## In-Ga-Zn oxide (amorphous, 1:4:1 metal atomic ratio), O atom (bonded to 3 Ga; 3.61 Å from the defect) at an O vacancy holding two H (charge +2; as one H on metal and a hydroxyl; the missing O was bonded to 1 In, 1 Ga and 2 Zn; nearest metals Zn at 1.9 Å, Zn at 2.0 Å, Ga at 2.2 Å, In at 2.4 Å and Ga at 3.5 Å)
r²SCAN results
remark: such values missed their lab check; a learned potential made the glass; the structure isn't a minimum in HSE06
quadrupole coupling C_Q of ¹⁷O: 5.59 MHz
field-gradient asymmetry η: 0.69

## bare monoclinic-phase HfO2 (001) substrate, surface O atom (bonded to 2 Hf, and to C of the adsorbate; 0.2 Å above the adsorbate-free surface's top heavy atom; one of 2 alike) beside intact adsorbed CoCp(CO)2, adsorbed at an areal density of 0.95/nm²
r2SCAN ΔSCF on r2SCAN+rVV10 geometries results
remark: its lab check passed, but had no case like this; the surface is metastable, as it has a lower form; a bond of the surface opens
initial-state part of the O 1s shift (relative to the substrate's own line): 1.02 eV

## rutile SnO2 (P42/mnm), Co on Sn's site, charge -1, spin 2, about D2h symmetry, nucleus: O with 2 Sn at 2.03 to 2.04 Å and 1 Co at 2.04 Å, 2.04 Å from the atom with the most spin, mean of 4 alike
HSE results
net p spin on the atom (in its PAW sphere): 0.090 electrons

## gaseous LaCl3(CO)⁺, doublet, cation of: carbonyltrichlorolanthanum
ωB97X-D3(BJ) results
zero-point energy: 0.266 eV
lowest harmonic wavenumber: 16 cm-1
highest harmonic wavenumber: 2335 cm-1

## silicon (Si), Al_Si-Au_Si associate, most stable configuration of each charge state
DD-r2SCAN results
remark: the spin is unsure
relaxation volume (charge 0): 7.5 Å³
slope of the formation energy with tensile biaxial strain in the (001) plane (charge 0): -59 meV/%
slope of the formation energy with tensile strain under uniaxial stress along [110] (charge 0, minimum over orientations): -64 meV/%
slope of the formation energy with tensile strain under uniaxial stress along [110] (charge 0, maximum over orientations): 9 meV/%

## H loss from SiH3N(CH3)2* to give SiH2N(CH3)2* and H* on the Si-terminated (10-12) facet of TaSi2 already carrying 6.5 I adatoms per nm², periodic surface cell of 1.53 square nanometres
harmonic transition-state theory on optB88-vdW//rev-vdW-DF2 results
remark: the same calculation in rev-vdW-DF2 missed its lab check on clean surfaces' barriers; the surface itself rearranges; an adsorbed state may be short-lived; it may split as it lands; the search may have missed a lower arrangement of the layer; may be too fast, as any rise to the separated fragments isn't counted
log10 of the forward rate constant in s⁻¹ (200 °C): -12.4
log10 of the forward rate constant in s⁻¹ (300 °C): -8.6
log10 of the forward rate constant in s⁻¹ (400 °C): -5.9

## process HOCl + SiH(OH)(SiH3)2 → HCl + SiH(OH)(SiH3)(OSiH3) in the aqueous phase, purely implicit solvation in pure water, undissociated molecules at 1 M
LC-ωPBE-D3(BJ)/SMD//B3LYP-D4 results
remark: checked against only a few measurements
Gibbs energy of reaction at 25 °C: -435.4 kJ/mol

## unsupported orthorhombic TiO2(110) film (α-PbO2 type, Pbcn, 4 cation layers), indexed with a = 4.5 Å, b = 5.5 Å, c = 4.9 Å, coverage of 2 HF per 35 Å² on each surface
LDA on r2SCAN+rVV10 geometries results
remark: not checked against measurements
surface energy (mean of both faces, relative to the crystal and free HF at 0 K): -0.58 J/m²
energy change from the bare film (per HF taken up, negative if favorable): -1.920 eV